{"compound": "aqueous [VO2(C2H4O2)2(H2O)2]⁺", "system": "distorted octahedral, singlet, ligand bound by 2 carboxyl O, protonated at carboxyl O ×2; ligand, in any protonation state: acetate", "method": "B3LYP-D4/C-PCM with no outer waters", "shortest V–ligand bond distance among the carboxyl O donors [angstrom]": 2.148, "V–O(ligand carboxyl) bond length (max.) [angstrom]": 2.388, "minimum V–O(oxo) distance [angstrom]": 1.590, "maximum V=O distance [angstrom]": 1.623, "r(V–O_water) [angstrom]": 2.046}